## wurtzite AlN (P63mc), S on N's site next to a vacancy of Al, charge +1, spin 3/2, about Cs symmetry, nucleus: Al with 4 N at 1.87 to 1.88 Å, 1.88 Å from the atom with the most spin, mean of 2 alike
PBEsol on HSE06 geometries results
remark: the ground state is unsure
²⁷Al nuclear quadrupole coupling constant (NQCC): -2.88 MHz
atomic spin population (Voronoi partitioning): 0.004 electrons

## α-alumina, Y_Al–Mg_Al, charge +1, spin 1, about C1 symmetry, nucleus: Al with 6 O at 1.83 to 2.01 Å, 1.88 Å from the atom with the most spin
r²SCAN on HSE06 geometries results
²⁷Al nuclear quadrupole coupling constant (NQCC): -2.54 MHz
atomic spin population (Voronoi partitioning): -0.008 electrons